Calculated properties

| Compound | Symmetry | Method | Mean atomic volume [A^3/atom] |
|---|---|---|---|
| CuAg3In | Cm | r2SCAN | 17.0 |
| Ca4SeTe3 | R3m | HISS | 42.1 |
| Au2InGaSe4 | I-42m | SevenNet-l3i5 (machine-learned potential) | 27.6 |
| Hf4TaNbC6 | C2/m | SOGGA11 | 12.2 |
| NaLi2I3Br6 | C2/m | PBEsol | 32.2 |
| Hg4MgSe2Te3 | Imm2 | PBEsol | 31.7 |
| Pt2P3N | P21 | HSE06 | 13.9 |
| SrPdGe3 | I4mm | r2SCAN+rVV10 | 20.4 |
| CaAg2SiSe3S | P1 | MACE-MPA-0 (machine-learned potential) | 25.1 |
| HgAs2 | Pna21 | PET-OMat-S (machine-learned potential) | 29.1 |
| CaIrSn3 | I4mm | SG4 | 24.7 |
| MgZrCu4 | F-43m | r2SCAN+SOC | 14.3 |